First-principles data

formula & symmetry & case & functional & remark & electron affinity [eV] \\
\hline
Cd2HgSe2Te & P3m1 & (11-20) surface, 4.4 Å film & r2SCAN & - & 3.65 \\
Zr$_{2}$TiS$_{6}$ & - & Vac$_\text{S}^{×}$ center (next to 2 Ti and 1 Zr) in a sheet, cell size N$_{atoms}$ = 27 & r2SCAN & - & 5.25 \\
HgZnS$_{2}$ & - & slab cut parallel to the (100) plane, thickness: approx. 10 Å, indexing: ordered cell & PBEsol & - & 4.54 \\
Li$_{2}$TeCl$_{6}$ & P-31m & 2D sheet, 3 ML & HSE06+D3 & - & 4.04 \\
YAgS2 & P-421m & (001) surface, 16.3 Å film & PBEsol & - & 3.73 \\
SrMgGe(001) surface & Pnma & 8.5 Å thick film & HSE06 & - & 2.17 \\
wolframite-type iron(II) molybdate(001) slab & P2/c & 9.8 Å thick film & HSE06 & doubtful: the cells may be in different spin or electronic states, so their differences needn't come from the stated change & 5.65 \\
CaScAuTe3 & P21/m & (010) surface, 10.3 Å film & HSE06 & - & 4.02 \\